1. cyclo[CH2CH2CH2CH2CH2CH2CH2CH2] adsorbed on Cu(111): detailed balance with unit sticking on rev-vdW-DF2 (remark: this method missed its lab check on binding energies) log10 k_des(200 °C) in s⁻¹ 10.0, log10 k_des(300 °C) in s⁻¹ 11.0, log10 k_des(400 °C) in s⁻¹ 11.7
2. (111) surface of diamond covered with hydrogen except at the reaction site, reaction C2H2(g) → C2H2* (addition to dangling bonds; one C atom bonds to the bare site) at a bare C atom, a neighbouring C bears H, 0.88 nm² cell: r2SCAN+rVV10 C-C bond length of the newly formed bond in the product 1.54 Å
3. β-Si3N4(0001) with 6.0 NH2 and 6.0 NH per nm², etch step (*N)2(*NH)SiF + H2O(g) → (*N)2SiF(OH)···*NH2 (H2O adding across the Si-N back bond (to *NH); biaxially strained by -2%), 1.44 nm² cell: transition-state theory on HSE06-D3(BJ)//r2SCAN+rVV10 with a ωB97M-V cluster correction (remark: r2SCAN+rVV10 missed its lab check on barriers) log₁₀[r(1 Torr, 25 °C)/s⁻¹] for reaction from the gas phase (r per free site) -23.4, log₁₀[r(1 Torr, 250 °C)/s⁻¹] for reaction from the gas phase (r per free site) -12.7, log₁₀[r(1 Torr, 600 °C)/s⁻¹] for reaction from the gas phase (r per free site) -7.0, log₁₀[k(25 °C)/s⁻¹] for reaction from the adsorbed complex -20.0, log₁₀[k(250 °C)/s⁻¹] for reaction from the adsorbed complex -6.8, log₁₀[k(600 °C)/s⁻¹] for reaction from the adsorbed complex 0.2
4. RhZn (space group Pm-3m): r2SCAN+SOC (remark: not checked against measurements) Fermi surface area (both spin channels included) 41.8 Å⁻², ⟨v_F⟩ 7.75 ×10⁵ m/s, DOS at E_F 0.494 states/(eV atom)
5. 5-layer stack of BN in Ab Ca Ab Ba Ab stacking, sites lettered from the bottom, anions in capitals: rev-vdW-DF2 with spin-orbit coupling (remark: not checked against measurements) E_VBM relative to the top-surface vacuum level, at k = Γ + 0.98(K − Γ) -5.947 eV, layer-projected weight of the valence band maximum (VBM) on layer 1 from the bottom 5 %, layer-projected weight of the valence band maximum (VBM) on layer 2 from the bottom 93 %, layer-projected weight of the valence band maximum (VBM) on layer 3 from the bottom 2 %, layer-projected weight of the valence band maximum (VBM) on layer 4 from the bottom 0.00 %, layer-projected weight of the valence band maximum (VBM) on layer 5 from the bottom 0.00 %
6. corundum (Al2O3), aluminum-site beryllium, charge +1, C1 but nearly C3 symmetry, local vibrational mode: the 2nd highest of 2: PBEsol at r2SCAN's lattice (remark: its lab check passed, but had no case like this; may lie within the host's longitudinal optical band) harmonic wavenumber ν̃ 892 cm⁻¹
7. Mo (space group Im-3m), [001]-oriented step edge on the (110) face, unreconstructed, one layer high, from the vicinal (320) surface with terraces 11.1 Å wide, for the Mo atom with 13 neighbours within 3.25 Å: PBEsol outward relaxation perpendicular to the vicinal surface relative to the bulk-terminated position 0.03 Å, average bond length change relative to bulk -0.7 %, ε_d − E_F (occupied states only) -2.90 eV
8. NH2–MoSi2(110) adsorption system (tetragonal substrate, molybdenum/silicon surface termination): rev-vdW-DF2 shortest N–Si bond length between adsorbate and surface 1.85 Å, shortest N–Mo bond length between adsorbate and surface 2.31 Å, r_max(N–H), adsorbate-internal bonds 1.03 Å
9. Al3Zr4 (space group P6/mmm), zirconium-site vacancy: RPBE (remark: the same calculation in r2SCAN missed its lab check on diffusion in compounds) effective formation energy at 300 °C and exact stoichiometry 2.04 eV
10. gaseous GeH(OMe)2⁻, singlet, anion of: hydridodimethoxogermanium: ωB97X-D3(BJ) ZPVE 2.432 eV
11. amorphous Ga2O3, Ga atom (bonded to 4 O; 3.05 Å from the defect) at interstitial H (charge -1; as a hydroxyl; nearest metals Ga at 2.5 Å, Ga at 2.6 Å, Ga at 2.6 Å, Ga at 2.7 Å and Ga at 3.0 Å): LAK on r2SCAN geometries (remark: such values missed their lab check; a learned potential made the glass; metals trap two of the electrons, and in HSE06 such forms are almost never as stable as charge +1) ⁷¹Ga quadrupolar coupling constant C_Q -17.0 MHz
12. encounter complex for gas-phase conversion of RhCl(CO)2 and SiH(CH3)3 into RhH(CO)2 and SiCl(CH3)3 by ligand exchange, singlet: PBE0-D3(BJ)//ωB97X-D3(BJ) (remark: not checked against measurements) relative enthalpy at 298 K (vs. separated reactants) -99.2 kJ mol⁻¹
13. aqueous [PbF3]⁻ ion, trigonal pyramidal, singlet: B3LYP-D4/C-PCM with no outer waters zero-point vibrational energy 8.2 kJ mol⁻¹, harmonic Pb–ligand symmetric stretching frequency 359 cm⁻¹, coordination number of the Pb center 3
14. La-on-Hf substitutional defect at a head-to-tail 90° domain wall parallel to (011) in polar o-phase (Pca21) HfO2, a twin that exchanges b and c, by the operation (a,c,b), charge -1, defect at (0, 0, 0) of the non-polar parent's cell, one defect per 74 Å² of wall: PBEsol on r2SCAN+rVV10 geometries (remark: not checked against measurements; the periodic cell distorts the wall's potential step; uncorrected for its images' field, which can attract the wall) absolute value of the defect energy difference between the two domains 0.001 eV
15. HCOOH* → COOH* + H* on Ir(111): RPBE//rev-vdW-DF2 (remark: not checked against measurements) reaction energy for separately adsorbed reactants and products -0.56 eV
16. wurtzite BeO (space group P63mc), ruthenium interstitial defect: HSE06 (remark: a lower state may be missing; a further charge may be stable; this method missed its lab check) minimum stable charge state -4 e
17. GeSi3 (space group P-4m2), Pb on Si's site, an ordered alloy, on the 2g site with 2 Si + 2 Ge neighbours at a mean 2.38 Å: r2SCAN with HSE06 band edges (remark: this method missed its lab check) only stable charge state q 0.00 e
18. 4H-CSi (space group P63mc), nitrogen–phosphorus complex (N(i)–P(C)), 4H polytype, charge 0, C1 symmetry, local vibrational mode: the 2nd highest of 2 found about its light atoms: r2SCAN (remark: may lie within the host's longitudinal optical band) harmonic wavenumber ν̃ 980 cm⁻¹, harmonic LVM frequency (defect nitrogen as ¹⁵N instead of ¹⁴N) 974 cm⁻¹, harmonic vibrational frequency with carbon-13 substituted for carbon-12 at a neighbouring site 1.43 Å from the defect's nitrogen atom 969 cm⁻¹
19. Al5O12Y3 garnet, aluminum-site titanium, on the 16a site with 6 O neighbours at a mean 1.92 Å, with the pure elements as reservoirs: HSE06 (remark: a hybrid suits this metal reservoir poorly; not checked against measurements) energy of defect formation with the Fermi level at the gap centre -0.77 eV, lowest-formation-energy charge state at midgap 1 e, defect formation energy at the valence band maximum (q = +1) -3.92 eV, defect formation energy at the valence band maximum (q = 0) 0.25 eV, defect formation energy at the valence band maximum (q = -1) 6.38 eV
20. amorphous In-Ga-Zn-O (In:Ga:Zn = 3:1:2), O atom (bonded to 3 In and 1 Zn at 1.92 to 2.40 Å), defect-free, quenched sample 1: r2SCAN (remark: such values missed their lab check; a learned potential made the glass) ¹⁷O quadrupolar coupling constant C_Q -2.54 MHz, quadrupolar asymmetry 0.24
21. hydroxylated monoclinic ZrO2(001), with 7.5 bridging OH per nm², reaction O-H* + Hf(NEtMe)4 → O-Hf(NEtMe)3* + HNEtMe (first ligand exchange), 1.07 nm² cell: HSE06-D3(BJ)//r2SCAN+rVV10 (remark: not checked against measurements) reactant adsorption energy (negative if bound) -2.48 eV, reaction energy with reactants and products at infinite separation -1.81 eV, final-state energy with the by-product desorbed, referenced to the isolated reactants (best site found) -2.92 eV, ΔE (separated reactants → adsorbed products, before desorption) -2.69 eV, gaseous product desorption energy 0.87 eV
22. amorphous InGaZnO4, O atom (bonded to 1 In, 1 Ga and 2 Zn; 2.68 Å from the defect) at interstitial H (charge -1; as H on metal; nearest metals Zn at 1.7 Å, In at 1.9 Å, Zn at 2.4 Å, In at 3.1 Å and Ga at 3.5 Å): HSE06 on r2SCAN geometries (remark: such values missed their lab check; a learned potential made the glass; usually not the lowest form at this charge) ¹⁷O quadrupolar coupling constant C_Q -2.06 MHz
23. Ce-doped Pbcn HfO2 (6.25 cat.% Ce), clamped to the polar phase's (001) plane at -3% biaxial strain, in its own lowest orientation, one quasi-random Hf30Ce2O64 cell: PBEsol (remark: not checked against measurements) shortest cell edge in the pseudocubic setting 4.894 Å, intermediate pseudocubic lattice constant 5.090 Å, longest pseudocubic axis 5.796 Å
24. Be (space group P63/mmc), I3 (T2) stacking fault on (0001): r2SCAN (remark: not checked against measurements) fault energy per unit area 478 mJ/m², unrelaxed fault energy 487 mJ/m²
25. gas-phase dissociative electron attachment e⁻ + BMe(NEt2) → BMe + NEt2⁻: B2GP-PLYP-D3(BJ)//ωB97X-D3(BJ) (remark: not checked against measurements) thermodynamic threshold (T = 0 K) 3.52 eV
26. conversion of Mo(NH2)I2* and H* to Mo(NH2)I* and HI* on the mixed Mo–N termination of β-Mo2N(001): optB88-vdW//rev-vdW-DF2 (remark: the same calculation in rev-vdW-DF2 missed its lab check; the program warned about an electronic state; the barrier may be far too high, as the path may not begin at the reactant's lowest pose; probably too high; only an estimate, as no saddle converged) energy barrier measured from the isolated adsorbed reactants 2.41 eV
27. interstitial H in amorphous In2O3, 180-atom sample no. 7, Fermi level at the conduction band minimum, against ½H2: HISS (remark: a learned potential made the glass; not checked against measurements; includes a lasting rearrangement of the glass) E_form at the most stable site (OH beside 2 trapped e⁻, q = -1) 0.18 eV
28. SiCl4 adsorbed on Ni/Si-terminated NiSi(010) (axes b < a < c): detailed balance with unit sticking on optB88-vdW//rev-vdW-DF2 (remark: the same calculation in rev-vdW-DF2 missed its lab check on binding energies) log10 k_des(200 °C) in s⁻¹ 10.9, log10 k_des(300 °C) in s⁻¹ 11.6, log10 k_des(400 °C) in s⁻¹ 12.1
29. gaseous PbO2⁻, doublet, anion of: lead dioxide: ωB97X-D3(BJ) harm. freq. (mode 1/3, ascending) 128 cm⁻¹, harm. freq. (mode 2/3, ascending) 368 cm⁻¹, harm. freq. (mode 3/3, ascending) 706 cm⁻¹
30. clean (2 × 1) Ge(001) surface, band of the Ge-Si stretch of SiH2 bonded to Ge and Si (one mode per cell) at the reacting site after the step Si2H6(g) → Si2H5* + H* (at neighbouring atoms of two dimers in one row (bare Ge and bare Ge)), 2.6 nm² cell: PBEsol (remark: the product may have lower forms) band position (harmonic approximation) 320 cm⁻¹
31. Mo native oxide, modeled as a-MoO3 with 4.1 OH/nm², tetrakis(dimethylamido)hafnium adsorbed on a full inhibitor layer of butanethiol (bound by BuSH + OH* → C4H9S* + H2O; 4.1 per nm²), less one molecule per cell,, 1.46 nm² cell: transition-state theory on optB88-vdW//r2SCAN+rVV10 (remark: not checked against measurements; one patch of a glass that a learned potential made; with estimated vibrations) Arrhenius activation energy of molecular desorption at 250 °C 1.23 eV, log10(k_des/s⁻¹) for molecular desorption at 150 °C 4.4, log10(k_des/s⁻¹) for molecular desorption at 250 °C 7.2, log10(k_des/s⁻¹) for molecular desorption at 350 °C 9.1
32. NNb (space group P-6m2), Co dissolved, rich limits set by the pure elements or spontaneous vacancies, ignoring other compounds: optB86b-vdW on r2SCAN geometries (remark: not checked against measurements) activation energy for interstitial diffusion at equilibrium under Nb-rich conditions, referenced to the most stable site 5.87 eV, activation energy for interstitial diffusion at equilibrium under N-rich conditions, referenced to the most stable site 8.54 eV